Computed values

When unstrained VO2 (monoclinic, P21/c) is measured, the band gap is 0.7 eV (low-temperature semiconducting phase). When rutile vanadium(IV) oxide (-1% [100] uniaxial strain) is calculated with LDA, the calculated band gap is 0.00 eV.